Computed values

Compound & Symmetry & Functional & Formation energy from the elements [eV/atom] & measured \\
\hline
IrPdPt & P3m1 & DFT-r2SCAN & 0.1 & - \\
antimony (Sb) & Pmma & r2SCAN+rVV10 & 0.0 & Sb (amorphous, IV explosive): formation enthalpy = 2.54 kcal/mol (298 K) \\
Ba$_2$CuAu$_3$Al$_4$ & P$\bar{4}$m2 & DFT-r2SCAN & -0.5 & - \\
CuAgZnGa & P4mm & DFT-r2SCAN & 0.0 & - \\
Sm3Cu2CmO8 & P4mm & DFT-r2SCAN & -2.9 & - \\
Sc2ZrCo & Cmcm & DFT-r2SCAN & -0.1 & - \\
Tl3PrPm2Te6 & C2/m & r2SCAN+rVV10 & -1.3 & - \\
Sc$_2$RhCuIn$_4$ & Amm2 & DFT-r2SCAN & -0.5 & - \\
NaOH·H2O & Pbca & r2SCAN+rVV10 & -1.3 & formation enthalpy = -732.7 kJ/mol for NaOH(H2O) (298 K) \\
C$_4$H$_8$ClN$_5$ & P$\bar{1}$ & r2SCAN+rVV10 & -0.3 & - \\
KBi3O4I2 & Amm2 & DFT-r2SCAN & -1.3 & - \\
PuO$_2$(OH)$_2$ & C2/m & r2SCAN+rVV10 & -2.0 & - \\
Sc$_2$ZnN & Cmcm & DFT-r2SCAN & -1.2 & - \\
MgCoSi2O6 & Pbca & r2SCAN+U & -2.8 & - \\
BaLi2GeTe3S & Cm, no. 8 & r2SCAN+rVV10 & -1.1 & - \\
C9H11CdClN6O & P-1 & r2SCAN+rVV10 & -0.2 & - \\
SrIn2SnBi2 & Pmc21 & r2SCAN+rVV10 & -0.3 & - \\
Y$_2$Ni$_7$Sn$_3$ & Cmce & DFT-r2SCAN & -0.4 & - \\
LaCm(PO$_4$)$_2$ & I$\bar{4}$m2 & DFT-r2SCAN & -3.2 & - \\
La5Mg8Sn8 & C2/m & DFT-r2SCAN & -0.6 & - \\
TlNpO3(TeO3) & P1 & DFT-r2SCAN & -1.8 & - \\
FrHgSn & Cm & DFT-r2SCAN & -0.3 & - \\
Ba2PdZn5 & Cmcm & DFT-r2SCAN & -0.3 & - \\
Mo$_2$PdPt$_3$ & Pmm2 & DFT-r2SCAN & -0.3 & - \\